First-principles data

Crystal	Space group	System	Theory	Calculated bandgap energy [eV]
SrPd₂In₅	C2/m	fixed SrCu₂In₅ cell	HSE03	0.0